Relaxed structures from a DFT study of C on As's site at the As core of the Frank partial of vacancy type in GaAs (F-43m)

They can include metastable forms and reference structures, such as a clean host or a free molecule. Learned potentials proposed many of the starting structures, and made any amorphous part.

The defect in the dipole's cell (As307CGa308, charge -1), relaxed in r2SCAN:
616
Lattice="21.3215 -21.2769 -1.8854 20.0624 21.2769 1.9412 0 0 16.0337" pbc="T T T"
As 23.97 -11.876 0.048
Ga 26.291 -11.045 0.025
As 26.294 -8.586 0.031
Ga 28.544 -7.622 0.005
As 33.072 -7.465 0.028
Ga 7.879 -6.609 0.045
Ga 35.274 -6.269 0.048
As 28.517 -5.212 0.021
Ga 24.011 -4.544 0.041
As 7.943 -4.137 0.034
Ga 30.559 -3.884 0.033
As 35.28 -3.74 0.048
Ga 10.31 -3.542 -0.013
Ga 3.354 -2.954 0.03
As 24.105 -2.11 0.039
Ga 29.545 -1.702 0.035
Ga 26.367 -1.225 0.02
As 3.493 -0.47 0.04
As 37.708 -0.356 0.048
As 19.102 -18.342 0.09
Ga 21.491 -17.58 0.092
As 21.582 -15.116 0.071
Ga 23.941 -14.339 0.057
Ga 16.944 -14.096 0.077
As 17 -11.631 0.071
Ga 19.347 -10.944 0.065
Ga 12.429 -10.389 0.079
As 19.38 -8.495 0.064
As 12.447 -7.935 0.094
Ga 21.702 -7.752 0.052
Ga 14.817 -7.377 0.059
As 21.711 -5.307 0.054
As 14.849 -4.951 0.068
Ga 17.193 -4.317 0.07
Ga 37.638 -2.854 0.054
As 17.25 -1.904 0.086
Ga 19.558 -1.171 0.068
Ga 12.734 -0.344 0.252
Ga 14.71 2.044 0.342
C 12.949 1.442 1.031
Ga 9.476 7.545 1.76
As 7.357 6.173 1.929
As 14.094 7.658 1.919
As 9.537 10.009 1.864
As 16.308 11.021 1.946
Ga 11.687 11.319 1.905
Ga 27.466 -14.297 2.028
As 27.476 -11.795 2.036
Ga 29.695 -10.642 2.008
As 29.767 -8.175 2.027
Ga 25.153 -7.769 2.038
Ga 31.896 -6.795 2.037
As 25.154 -5.317 2.042
Ga 27.414 -4.391 2.025
As 31.891 -4.282 2.038
As 4.508 -3.831 2.032
Ga 6.898 -3.154 2.033
Ga 34.055 -2.94 2.045
As 27.732 -1.958 2.029
Ga 22.996 -1.248 2.049
As 7.164 -0.646 2.023
As 34.064 -0.307 2.04
Ga 4.81 0.317 2.021
Ga 31.872 0.995 2.03
As 22.99 1.179 2.045
Ga 25.295 1.954 2.032
As 4.963 2.817 2.003
As 32.154 3.479 2.021
Ga 7.375 3.594 2.005
Ga 34.538 4.035 2.023
As 25.301 4.362 2.022
As 18.545 4.516 2.043
Ga 27.645 4.932 2.02
Ga 20.825 5.303 2.023
As 34.649 6.523 2.013
As 27.724 7.366 2.005
As 20.847 7.743 1.99
Ga 30.101 7.873 2.008
Ga 23.159 8.485 1.995
Ga 16.338 8.578 1.957
As 30.124 10.331 2
As 23.192 10.93 1.981
Ga 25.532 11.619 1.988
Ga 18.612 11.863 1.961
As 25.574 14.068 1.978
As 18.637 14.32 1.953
Ga 20.977 15.104 1.965
As 21.044 17.564 1.958
As 22.678 -18.407 2.101
Ga 17.934 -17.488 2.094
As 25.12 -15.15 2.064
As 18.06 -15.009 2.081
Ga 20.423 -14.276 2.077
As 20.479 -11.812 2.068
As 13.546 -11.327 2.072
Ga 22.816 -11.045 2.055
Ga 15.899 -10.706 2.076
As 22.843 -8.587 2.054
As 15.922 -8.258 2.079
As 8.961 -7.554 2.056
Ga 18.27 -7.616 2.07
Ga 11.31 -6.945 2.068
As 18.297 -5.181 2.075
As 11.33 -4.465 2.077
Ga 20.61 -4.45 2.062
Ga 13.743 -4.125 2.087
As 20.692 -2.015 2.063
As 13.737 -1.754 2.07
Ga 16.09 -1.071 2.083
Ga 38.949 0.454 2.05
As 16.291 1.313 2.063
Ga 18.539 2.086 2.069
Ga 14.013 5.267 2.12
As 11.599 4.754 2.519
As 12.793 1.489 2.984
As 10.846 6.873 3.644
Ga 12.894 8.267 3.9
As 12.89 10.702 3.919
Ga 15.129 11.762 3.949
As 15.148 14.243 3.941
As 17.501 17.596 3.947
As 19.966 20.876 3.947
Ga 26.279 -11.044 4.041
As 26.285 -8.584 4.045
As 12.45 -7.927 4.048
Ga 28.52 -7.591 4.024
As 33.077 -7.477 4.04
As 28.503 -5.191 4.036
Ga 24.015 -4.546 4.05
Ga 30.557 -3.882 4.04
As 35.28 -3.741 4.048
Ga 3.355 -2.959 4.027
Ga 29.543 -1.7 4.018
Ga 26.37 -1.23 4.045
As 3.496 -0.475 4
Ga 1.16 0.396 3.995
As 30.533 0.5 4.039
Ga 35.357 0.516 4.036
As 26.399 1.151 4.046
Ga 15.021 2.08 3.963
As 8.573 2.606 4.016
As 35.614 3.049 4.032
Ga 3.751 3.648 3.992
As 28.735 4.121 4.044
As 21.915 4.452 4.037
Ga 31.122 4.485 4.038
Ga 24.219 5.194 4.043
Ga 17.436 5.337 4.042
As 31.209 6.944 4.017
Ga 33.573 7.489 4.02
As 24.271 7.625 4
As 17.441 7.773 3.981
Ga 26.609 8.283 3.987
Ga 19.734 8.583 3.995
As 26.642 10.717 3.986
As 19.75 11.033 3.973
Ga 29.015 11.263 4
Ga 22.075 11.799 3.982
As 22.122 14.255 3.972
Ga 24.476 14.975 3.983
Ga 17.465 15.125 3.954
Ga 19.87 18.398 3.956
As 19.104 -18.343 4.101
Ga 21.493 -17.584 4.105
As 21.58 -15.119 4.084
Ga 23.938 -14.344 4.071
Ga 16.942 -14.101 4.083
As 23.962 -11.878 4.061
As 17 -11.636 4.078
Ga 19.347 -10.946 4.073
Ga 12.436 -10.38 4.062
As 19.381 -8.497 4.072
Ga 21.704 -7.754 4.061
Ga 14.818 -7.366 4.097
Ga 7.866 -6.616 4.06
Ga 35.275 -6.271 4.055
As 21.714 -5.309 4.064
As 14.847 -4.936 4.113
Ga 17.194 -4.318 4.083
As 7.916 -4.144 4.063
Ga 37.637 -2.852 4.061
As 24.108 -2.112 4.054
As 17.252 -1.903 4.072
Ga 19.562 -1.168 4.062
Ga 12.758 -0.71 4.071
As 37.706 -0.354 4.053
Ga 8.254 0.11 4.143
As 19.572 1.261 4.101
Ga 21.865 2.017 4.055
Ga 11.089 3 4.108
As 15.186 4.48 4.069
Ga 10.287 -3.598 4.176
As 10.389 -1.171 4.805
Ga 28.612 1.83 4.801
Ga 9.576 7.302 5.784
As 9.605 9.858 5.829
As 7.355 6.137 5.892
As 13.995 7.495 5.924
Ga 11.687 11.299 5.923
Ga 27.499 -14.321 6.039
As 27.491 -11.812 6.031
Ga 29.722 -10.68 5.951
As 29.778 -8.2 6.001
Ga 31.894 -6.791 6.036
Ga 27.413 -4.383 6.045
As 31.891 -4.276 6.044
As 4.471 -3.847 6.041
As 27.749 -1.954 6.046
As 34.125 -0.337 6.048
Ga 4.667 0.336 6.027
Ga 31.932 0.874 6.04
Ga 25.225 1.914 6.043
As 4.961 2.818 5.991
As 32.151 3.416 6.03
Ga 7.398 3.589 5.995
Ga 34.524 4.026 6.035
As 25.342 4.344 6.029
Ga 13.9 5.034 6.043
Ga 27.669 5.066 6.025
Ga 20.806 5.29 6.043
As 34.646 6.515 6.027
As 27.709 7.464 6.012
As 20.857 7.734 5.997
Ga 30.104 7.892 6.015
Ga 16.245 8.5 5.972
Ga 23.168 8.484 6.003
As 30.132 10.345 6.008
As 23.191 10.926 5.989
As 16.282 10.968 5.957
Ga 25.534 11.595 5.997
Ga 18.589 11.837 5.972
As 25.568 14.049 5.99
As 18.626 14.302 5.962
Ga 20.969 15.095 5.971
As 21.042 17.558 5.961
As 22.693 -18.407 6.111
Ga 17.933 -17.487 6.102
As 25.138 -15.152 6.07
As 18.057 -15.006 6.091
Ga 20.419 -14.275 6.085
As 20.476 -11.811 6.078
As 13.535 -11.307 6.08
Ga 22.812 -11.042 6.066
Ga 15.897 -10.724 6.085
As 22.841 -8.584 6.065
As 15.926 -8.283 6.088
Ga 25.151 -7.764 6.051
As 8.976 -7.561 6.062
Ga 18.269 -7.623 6.079
Ga 11.361 -7.072 6.078
As 25.154 -5.313 6.055
As 18.294 -5.19 6.084
As 11.412 -4.644 6.084
Ga 20.607 -4.458 6.071
Ga 13.744 -3.976 6.102
Ga 6.84 -3.162 6.062
Ga 34.071 -2.956 6.053
As 20.666 -2.025 6.073
As 13.846 -1.527 6.122
Ga 22.975 -1.259 6.058
Ga 16.203 -1.025 6.088
As 6.924 -0.637 6.079
Ga 38.957 0.452 6.059
As 22.949 1.168 6.056
As 16.034 1.376 6.108
Ga 18.371 2.106 6.074
As 18.508 4.533 6.071
As 12.145 3.335 6.277
As 10.387 -1.174 7.338
Ga 28.613 1.832 7.276
As 10.739 6.791 7.822
Ga 12.836 8.173 7.923
As 12.88 10.642 7.927
As 15.143 14.235 7.948
Ga 26.292 -11.046 8.04
As 26.295 -8.587 8.047
Ga 28.544 -7.623 8.021
As 33.073 -7.47 8.044
As 28.517 -5.212 8.038
Ga 30.559 -3.884 8.05
Ga 10.283 -3.602 7.988
Ga 3.355 -2.955 8.046
Ga 26.366 -1.225 8.04
Ga 8.332 0.197 7.961
Ga 1.161 0.397 8.034
As 30.532 0.5 8.038
As 26.4 1.156 8.039
As 8.586 2.799 8.032
As 35.614 3.047 8.039
Ga 3.776 3.647 7.998
As 28.733 4.128 8.013
As 21.921 4.45 8.042
Ga 31.122 4.486 8.019
Ga 24.223 5.192 8.016
As 31.208 6.945 8.019
Ga 33.568 7.504 8.025
As 24.269 7.624 8.013
As 17.444 7.774 7.978
Ga 26.608 8.279 8.033
Ga 19.737 8.579 7.99
As 26.639 10.713 8.012
As 19.748 11.028 7.979
Ga 29.011 11.26 8.01
Ga 15.11 11.745 7.953
Ga 22.071 11.792 7.989
As 22.111 14.247 7.979
Ga 24.461 14.962 7.987
Ga 17.462 15.123 7.962
As 17.503 17.596 7.954
Ga 19.877 18.401 7.964
As 19.99 20.879 7.956
As 19.104 -18.342 8.106
Ga 21.494 -17.58 8.107
As 21.583 -15.117 8.087
Ga 23.942 -14.341 8.072
Ga 16.944 -14.096 8.096
As 23.971 -11.877 8.064
As 17 -11.631 8.093
Ga 19.346 -10.944 8.083
Ga 12.429 -10.388 8.097
As 19.379 -8.495 8.084
As 12.444 -7.932 8.111
Ga 21.702 -7.752 8.072
Ga 14.813 -7.37 8.081
Ga 7.867 -6.629 8.062
Ga 35.274 -6.272 8.065
As 21.711 -5.307 8.075
As 14.843 -4.938 8.083
Ga 24.011 -4.544 8.06
Ga 17.192 -4.319 8.088
As 7.918 -4.161 8.05
As 35.281 -3.741 8.065
Ga 37.638 -2.855 8.071
As 24.104 -2.109 8.06
As 17.245 -1.902 8.107
Ga 29.545 -1.701 8.052
Ga 19.558 -1.169 8.088
Ga 12.706 -0.586 8.118
As 3.496 -0.47 8.057
As 37.707 -0.357 8.065
Ga 35.358 0.514 8.061
As 19.559 1.261 8.052
Ga 21.857 2.015 8.056
Ga 10.774 4.241 8.1
As 15.099 4.517 8.11
Ga 17.377 5.342 8.077
Ga 14.959 2.114 8.227
As 12.607 1.744 8.907
Ga 9.497 7.529 9.773
As 7.366 6.174 9.944
As 14.092 7.64 9.936
As 9.544 9.996 9.877
Ga 11.69 11.313 9.92
Ga 27.467 -14.299 10.043
As 27.478 -11.796 10.05
Ga 29.698 -10.645 10.019
As 29.768 -8.177 10.04
Ga 27.415 -4.391 10.042
As 4.507 -3.832 10.05
As 27.733 -1.958 10.046
As 7.175 -0.649 10.044
Ga 4.816 0.316 10.036
Ga 31.873 0.994 10.047
As 4.975 2.817 10.021
As 32.154 3.479 10.038
Ga 7.389 3.6 10.029
Ga 34.538 4.036 10.041
As 25.298 4.362 10.041
Ga 27.643 4.932 10.038
Ga 20.815 5.3 10.043
As 34.649 6.524 10.031
As 27.723 7.366 10.022
As 20.842 7.741 10.008
Ga 30.101 7.873 10.025
Ga 23.156 8.481 10.013
Ga 16.334 8.573 9.978
As 30.123 10.331 10.017
As 23.187 10.925 9.998
As 16.306 11.017 9.964
Ga 25.526 11.61 10.005
Ga 18.61 11.861 9.979
As 25.564 14.057 9.995
As 18.636 14.318 9.97
Ga 20.976 15.103 9.982
As 21.045 17.564 9.974
As 22.68 -18.408 10.116
Ga 17.935 -17.49 10.11
As 25.121 -15.15 10.078
As 18.061 -15.01 10.098
Ga 20.423 -14.276 10.093
As 20.48 -11.813 10.085
As 13.545 -11.323 10.091
Ga 22.817 -11.046 10.071
Ga 15.896 -10.7 10.095
As 22.844 -8.588 10.071
As 15.918 -8.247 10.1
Ga 25.155 -7.77 10.054
As 8.96 -7.556 10.074
Ga 18.268 -7.612 10.088
Ga 11.309 -6.941 10.088
Ga 31.897 -6.796 10.051
As 25.156 -5.318 10.059
As 18.291 -5.176 10.096
As 11.323 -4.458 10.099
Ga 20.606 -4.448 10.081
As 31.893 -4.283 10.054
Ga 13.735 -4.096 10.096
Ga 6.898 -3.16 10.055
Ga 34.055 -2.941 10.062
As 20.684 -2.012 10.085
As 13.708 -1.702 10.11
Ga 22.991 -1.247 10.067
Ga 16.087 -1.071 10.104
As 34.064 -0.307 10.056
Ga 38.949 0.454 10.067
As 22.979 1.181 10.067
As 16.252 1.32 10.115
Ga 25.288 1.954 10.051
Ga 18.518 2.089 10.085
As 18.528 4.521 10.062
Ga 13.989 5.243 10.147
As 11.567 4.713 10.54
As 12.749 1.509 11.416
As 10.854 6.861 11.668
Ga 12.897 8.26 11.92
As 12.892 10.697 11.936
Ga 28.522 -7.592 12.037
Ga 3.356 -2.958 12.046
Ga 29.544 -1.7 12.034
As 3.5 -0.474 12.016
Ga 1.162 0.396 12.011
As 35.614 3.049 12.048
Ga 3.754 3.648 12.008
As 31.21 6.945 12.035
Ga 33.573 7.492 12.038
As 24.269 7.623 12.018
As 17.436 7.772 12.002
Ga 26.608 8.281 12.005
Ga 19.73 8.581 12.014
As 26.641 10.716 12.004
As 19.747 11.031 11.991
Ga 29.015 11.262 12.018
Ga 15.13 11.76 11.967
Ga 22.073 11.797 12
As 15.148 14.241 11.958
As 22.12 14.254 11.989
Ga 24.474 14.973 12.001
Ga 17.465 15.124 11.972
As 17.502 17.595 11.964
Ga 19.871 18.398 11.974
As 19.967 20.876 11.964
As 19.104 -18.343 12.117
Ga 21.493 -17.584 12.12
As 21.581 -15.12 12.099
Ga 23.939 -14.344 12.087
Ga 16.943 -14.101 12.099
As 23.964 -11.879 12.077
As 17 -11.636 12.092
Ga 26.28 -11.045 12.056
Ga 19.347 -10.946 12.089
Ga 12.436 -10.373 12.081
As 26.287 -8.584 12.06
As 19.381 -8.497 12.088
As 12.447 -7.917 12.07
Ga 21.705 -7.754 12.076
As 33.077 -7.477 12.055
Ga 14.81 -7.34 12.113
Ga 7.862 -6.621 12.079
Ga 35.275 -6.271 12.071
As 21.714 -5.309 12.079
As 28.505 -5.191 12.051
As 14.828 -4.901 12.138
Ga 24.015 -4.546 12.065
Ga 17.183 -4.309 12.103
As 7.907 -4.149 12.085
Ga 30.558 -3.882 12.055
As 35.281 -3.741 12.064
Ga 37.637 -2.853 12.078
As 24.107 -2.112 12.069
As 17.235 -1.892 12.101
Ga 19.549 -1.16 12.081
Ga 26.37 -1.23 12.061
As 37.707 -0.355 12.069
As 30.533 0.499 12.055
Ga 35.357 0.515 12.052
As 26.4 1.151 12.061
As 19.538 1.269 12.13
Ga 21.841 2.017 12.075
Ga 15.051 2.095 12.075
As 8.561 2.619 12.06
As 28.735 4.122 12.06
As 15.163 4.494 12.11
As 21.906 4.452 12.056
Ga 31.122 4.486 12.055
Ga 24.213 5.192 12.061
Ga 17.42 5.337 12.069
Ga 10.274 -3.606 12.215
Ga 12.732 -0.771 12.191
Ga 8.258 0.12 12.169
Ga 11.042 3.107 12.315
Ga 28.613 1.831 12.815
As 10.364 -1.187 12.86
Ga 9.568 7.309 13.792
As 9.602 9.862 13.844
As 7.349 6.141 13.911
Ga 11.687 11.299 13.937
As 27.49 -11.809 14.048
Ga 29.72 -10.676 13.967
As 29.777 -8.196 14.017
Ga 4.667 0.338 14.046
As 4.952 2.82 14.014
As 32.151 3.416 14.047
Ga 7.382 3.593 14.032
As 25.342 4.344 14.044
Ga 27.67 5.067 14.041
As 34.647 6.516 14.043
As 13.992 7.498 13.95
As 27.71 7.465 14.029
As 20.853 7.73 14.015
Ga 30.105 7.894 14.033
Ga 16.243 8.497 13.998
Ga 23.163 8.481 14.021
As 30.132 10.348 14.026
As 23.188 10.924 14.006
As 16.281 10.965 13.977
Ga 25.532 11.592 14.014
Ga 18.588 11.836 13.991
As 25.565 14.046 14.008
As 18.626 14.301 13.98
Ga 20.968 15.094 13.989
As 21.043 17.558 13.979
As 22.687 -18.407 14.129
Ga 17.933 -17.487 14.118
As 25.135 -15.151 14.088
As 18.058 -15.007 14.106
Ga 20.419 -14.275 14.101
Ga 27.495 -14.317 14.057
As 20.477 -11.811 14.094
As 13.535 -11.306 14.096
Ga 22.814 -11.043 14.082
Ga 15.897 -10.721 14.096
As 22.842 -8.584 14.081
As 15.925 -8.278 14.095
Ga 25.152 -7.765 14.066
As 8.977 -7.557 14.081
Ga 18.269 -7.62 14.093
Ga 11.361 -7.061 14.103
Ga 31.894 -6.79 14.051
As 25.155 -5.314 14.07
As 18.291 -5.188 14.097
As 11.413 -4.632 14.121
Ga 20.604 -4.456 14.084
Ga 27.414 -4.385 14.06
As 31.891 -4.275 14.06
As 4.473 -3.846 14.06
Ga 6.841 -3.153 14.085
Ga 34.071 -2.955 14.069
As 20.664 -2.024 14.085
As 27.75 -1.955 14.061
Ga 22.973 -1.26 14.071
Ga 16.176 -1.007 14.117
As 6.925 -0.628 14.101
As 34.125 -0.337 14.065
Ga 38.958 0.452 14.075
Ga 31.933 0.874 14.056
As 22.947 1.167 14.066
Ga 25.223 1.913 14.054
Ga 18.331 2.1 14.123
Ga 34.524 4.026 14.051
As 18.495 4.527 14.094
Ga 13.87 5.04 14.099
Ga 20.795 5.286 14.063
Ga 13.739 -3.943 14.151
As 15.988 1.39 14.23
As 13.821 -1.496 14.254
As 12.162 3.316 14.45
Ga 28.613 1.832 15.289
As 10.438 -1.094 15.406
As 10.714 6.817 15.842
Ga 12.828 8.18 15.943
As 12.875 10.647 15.945
Ga 8.341 0.205 15.985
Ga 3.766 3.649 16.017
As 28.734 4.127 16.029
Ga 31.122 4.486 16.035
Ga 24.225 5.193 16.031
As 31.209 6.945 16.035
Ga 33.569 7.504 16.041
As 24.271 7.625 16.029
As 17.432 7.743 15.999
Ga 26.609 8.281 16.05
Ga 19.724 8.565 16.008
As 26.641 10.715 16.029
As 19.743 11.018 15.996
Ga 29.012 11.263 16.029
Ga 15.108 11.746 15.97
Ga 22.068 11.788 16.006
As 15.141 14.236 15.966
As 22.111 14.244 15.997
Ga 24.461 14.963 16.005
Ga 17.461 15.123 15.979
As 17.503 17.596 15.971
Ga 19.877 18.401 15.981
As 19.991 20.879 15.971
Ga 1.159 0.397 16.05
As 30.531 0.5 16.054
Ga 35.358 0.514 16.077
As 26.4 1.155 16.05
As 19.572 1.259 16.069
Ga 21.864 2.014 16.069
As 8.592 2.814 16.058
As 35.614 3.047 16.055
As 15.069 4.449 16.142
As 21.924 4.449 16.056
Ga 17.347 5.299 16.106
Ga 10.783 4.3 16.184
